Computed values

rutile TiO2 [P42/mnm], interstitial Ag
functional: r2SCAN
silver Bader net charge at a total defect charge of +3: 1.15 e

AgCl surface with (100) orientation, top Ag atom (originally bonded to 4 Cl) carrying 1 CF3COO (the surface has 1 Cl fewer), 1.81 nm² cell
functional: r²SCAN+rVV10
remark: the whole slab distorted, so it may not be the real surface
atoms-in-molecules (AIM) Bader charge of Ag: 0.60 e
summed ligand Bader charge: -0.79 e
outward atomic displacement of Ag: -0.04 Å
minimum Ag-surface bond length: 2.51 Å
remaining back-bond count of the Ag atom to the surface: 3